Simulation summary

[HSE12s] Co4PtNi8 in C2/m: calculated VBM–CBM gap = 0.00 eV
[r2SCAN+rVV10] CsPo in P63/mmc, (11-20) surface, 9.3 Å film: calculated VBM–CBM gap = 0.00 eV
[GAM] Ca6S2OCl6 in P-31m, trigonal: calculated VBM–CBM gap = 4.00 eV
[HISS] MgB2S4 in I4/m, tetragonal, (100) facet, 13.5 Å thin film: calculated VBM–CBM gap = 3.71 eV
[HSE12] CdIn4P4Se in R3m, rhombohedral, (11-20) facet, 4.2 Å thin film: calculated VBM–CBM gap = 2.75 eV
[r2SCAN+SOC] Y2SiS in I41/amd, (001) surface, 11.3 Å film: calculated VBM–CBM gap = 0.00 eV
[HSE06] Rb2Li2PbO4 in C2/m, (010) surface, 6.9 Å film: calculated VBM–CBM gap = 2.12 eV
[LDA] NbRu2Fe in P4/mmm, tetragonal, (110) facet, 4.4 Å thin film: calculated VBM–CBM gap = 0.00 eV
[HSE06] NiAu4Ag in P4/mmm, tetragonal, (101) facet, 11.1 Å thin film: calculated VBM–CBM gap = 0.00 eV
[PBEsol] Rh4Zn3Sb in I4/mmm, tetragonal: calculated VBM–CBM gap = 0.00 eV
[r2SCAN+SOC] MgY2S3 in I4/mmm, tetragonal, (100) facet, 7.6 Å thin film: calculated VBM–CBM gap = 0.00 eV
[r2SCAN+rVV10] Ti4FeRh in P4/mmm, tetragonal, (101) facet, 5.7 Å thin film: calculated VBM–CBM gap = 0.00 eV